antifluorite Rh2As, start: r²SCAN; G0W0 from r²SCAN; inelastic lifetime τ of 2 eV electrons in the G0W0 approximation: 11.3 fs; single-shot GW inelastic MFP of excited electrons at 2 eV: 7.1 nm; inelastic lifetime τ of 2 eV holes in the G0W0 approximation: 5.4 fs; hot-hole inelastic mean free path λ_h at 2 eV from one-shot GW: 1.6 nm; single-shot GW inelastic MFP of excited electrons at 5 eV: 2.2 nm